dibismuth tetroxide [P2/c, #13] by r2SCAN meta-GGA → formation energy -1.07 eV/atom